Simulation summary

CsNiWCl6 in P-6m2 was studied in r2SCAN+U+rVV10, where its mass density equals 3.67 g/cm³ and its decomposition energy ΔEd (compound minus competing phases) equals 52 meV/atom.

Sr2AuTaO6 in I4/m was studied in HSE06, where its computed energy band gap equals 2.1 eV.